Simulation summary

amorphous SiO2 with 4.1 OH per nm², band of the Si-O stretch of OH bonded to Si (mixed with the bend of OH bonded to Si; motion of the slab's own bonds; the higher in wavenumber of 2 such; one mode per cell) at the reacting site after the step O-H* + O-MoCl4* → (O)2MoCl3* + HCl (earlier: MoCl5 binds at O-H and loses Cl as HCl), 1.5 nm² cell; rev-vdW-DF2 (remark: not checked against measurements; one small patch, and a learned potential made the glass; another conformer than in r2SCAN+rVV10; the product may have lower forms); I_IR per cell (E ⊥ surface): 46 km/mol